[DFT (PBEsol)] Li₅PS (P4/mmm, tetragonal), C atom occupying a P lattice site, 1/8 substitution (remark: doubtful): total spin moment per cell = 0.259 Bohr magnetons, maximum local spin moment = 0.103 Bohr magnetons